compound, symmetry, method, shear modulus (VRH average) [GPa], isotropic Young's modulus in the Voigt–Reuss–Hill (VRH) scheme [GPa], Voigt-Reuss-Hill Poisson ratio ν_VRH, polycrystalline longitudinal sound velocity [km s⁻¹], transverse sound velocity v_t of the polycrystalline aggregate [km s⁻¹], elastic Debye temperature θ_D [K]
monoclinic Al2CuHf2Pd, C2/m, SevenNet-0 (machine-learned potential), 31.29, 87.12, 0.392, 4.268, 1.797, 237.2